DFT results

## double-layer CrGeTe₃
r2SCAN+rVV10 results
remark: this method failed a lab check: work of separation
W_sep: 0.282 J/m²

## Pm3̄m TmTl(100)/Pnma CaTiO₃(010) stack, coincidence cell 4
r2SCAN+rVV10 results
shortest interatomic distance across the interface: 2.27 Å
dipole-induced potential shift at the interface: -0.442 eV

## Fd3̄m Ca₂Nb₂O₇(110) with a P2/c Lu₂WO₆(001) overlayer
r2SCAN+rVV10 with HSE06 band edges results
valence band discontinuity ΔE_v (positive if higher in Lu₂WO₆): -1.46 eV
conduction band discontinuity ΔE_c (positive if higher in Lu₂WO₆): 0.356 eV

## Fm3̄m LaN(100) with a Fm3̄m NaBr(100) overlayer
r2SCAN+rVV10 with HSE06 band edges results
valence band discontinuity ΔE_v (positive if higher in NaBr): -3.47 eV
conduction band discontinuity ΔE_c (positive if higher in NaBr): 1.22 eV

## Fm3̄m MgS(100) with a Pnma CaTiO₃(010) overlayer
r2SCAN+rVV10 with HSE06 band edges results
valence band discontinuity ΔE_v (positive if higher in CaTiO₃): -1.80 eV
conduction band discontinuity ΔE_c (positive if higher in CaTiO₃): -1.71 eV

## Im3̄m W(100)/Pm3̄m ScPt₃(100) stack, coincidence cell 3
r2SCAN+rVV10 results
ideal work of separation: 5.07 J/m²
shortest interatomic distance across the interface: 2.49 Å
contact potential difference V_CPD: -0.776 eV

## LuO₃Y (P6₃/mmc)
an optimally tuned hybrid (PBE-based, with a spin-orbit correction) results
computed E_g,dir − E_g,fund (OT hybrid functional): 0.00 eV

## interface of Ge with Si₀.₁₈₇₅Ge₀.₇₅Sn₀.₀₆₂₅ grown on Si₀.₀₃Ge₀.₉₇(001)
HSE06 with spin–orbit coupling results
conduction band discontinuity ΔE_c (positive if higher in Si₀.₁₈₇₅Ge₀.₇₅Sn₀.₀₆₂₅): 0.0369 eV
valence band discontinuity ΔE_v (positive if higher in Ge): 0.0619 eV
computed energy gap of Ge: 0.715 eV
computed energy gap of Si₀.₁₈₇₅Ge₀.₇₅Sn₀.₀₆₂₅: 0.813 eV

## Fm3̄m CaS(100)/Fm3̄m CaTe(100) stack
r2SCAN+rVV10 results
ideal work of separation: 0.357 J/m²
shortest interatomic distance across the interface: 2.94 Å
dipole-induced potential shift at the interface: -0.194 eV

## Cu(001) deposited on CuAlO₂(011̄2)
r2SCAN+rVV10 results
remark: this method failed a lab check: a work of adhesion's change between two substrates
ideal work of separation: 1.32 J/m²
work of adhesion (lesser of the work of separation and twice the metal surface energy): 1.32 J/m²
Young–Dupré contact angle: 110 deg

## Fm3̄m Al(111)/P6₃/mmc Li₃P(101̄0) stack, coincidence cell 3
r2SCAN+rVV10 results
shortest interatomic distance across the interface: 2.53 Å
dipole-induced potential shift at the interface: 2.21 eV

## Pm3̄m KMgF₃(100)/P4̄m2 AlInP₂(001) [zincblende (100)] stack
r2SCAN+rVV10 results
ideal work of separation: 0.706 J/m²
shortest interatomic distance across the interface: 2.24 Å
dipole-induced potential shift at the interface: -0.0236 eV